DFT results

[BEEF-vdW] cubic ScCo4Zn in F-43m, No. 216, substitutional Mg impurity at the Zn site, 1/4 substitution: density of states N(E) averaged over approximately E_F ± 0.4 eV = 1.101 states/eV per atom, spin polarization near E_F = -61.60 %, M_tot per cell = 18.84 μ_B, largest on-site spin moment = 1.359 μ_B
[DFT-PBEsol] tetragonal Sr2Au4Al3Ge in P-4m2, No. 115, substitutional As impurity at the Ge site, 1/4 substitution: density of states N(E) averaged over approximately E_F ± 0.4 eV = 0.426 states/eV per atom
[DFT-r2SCAN] Sc2PAs in P63/mmc: density of states N(E) averaged over approximately E_F ± 0.4 eV = 0.131 states/eV per atom
[r2SCAN+rVV10+SOC] cubic LaYCu2 in Fm-3m, No. 225, substitutional Co impurity at the Cu site, 1/16 substitution: density of states N(E) averaged over approximately E_F ± 0.4 eV = 0.746 states/eV per atom
[DFT-r2SCAN] tetragonal TiCoAl5 in P4/mmm, No. 123, neutral Ti vacancy defect, calculated in a cell of 28 atoms: density of states N(E) averaged over approximately E_F ± 0.4 eV = 0.363 states/eV per atom
[HISS] monoclinic Zr6N in C2/m, No. 12, substitutional As impurity at the N site, 1/4 substitution: density of states N(E) averaged over approximately E_F ± 0.4 eV = 0.498 states/eV per atom
[HSE06+D3(BJ)] rhombohedral tantalum diselenide in R-3m, No. 166: density of states N(E) averaged over approximately E_F ± 0.4 eV = 0.382 states/eV per atom
[v2-sregTM] Pd5BiAs in P4/mmm, neutral Bi-on-Pd antisite (11-fold site), 28-atom cell: density of states N(E) averaged over approximately E_F ± 0.4 eV = 0.528 states/eV per atom
[DFT-PBEsol] hexagonal Mg7Y3Ru in P63/mmc, No. 194: density of states N(E) averaged over approximately E_F ± 0.4 eV = 0.651 states/eV per atom
[DFT-PBEsol] trigonal SnSi4C3Ge2 in P3m1, No. 156, neutral C on the Ge site (site 1 of 2), calculated in a cell of 30 atoms: density of states N(E) averaged over approximately E_F ± 0.4 eV = 0.131 states/eV per atom
[r2SCAN+rVV10] TaV3Te8 in P-6m2, Sb substituting for Te (site 4 of 4), 1 in 24: density of states N(E) averaged over approximately E_F ± 0.4 eV = 0.448 states/eV per atom, spin polarization near E_F = 34.60 %, largest on-site spin moment = 1.425 μ_B
[DFT-PBEsol] tetragonal Fe4CoNi11 in P4/mmm, No. 123, substitutional Pd impurity at the Ni site (site 1 of 4), 9.09% Pd substitution: density of states N(E) averaged over approximately E_F ± 0.4 eV = 0.851 states/eV per atom, spin polarization near E_F = -57.03 %, M_tot per cell = 19.62 μ_B, largest on-site spin moment = 2.933 μ_B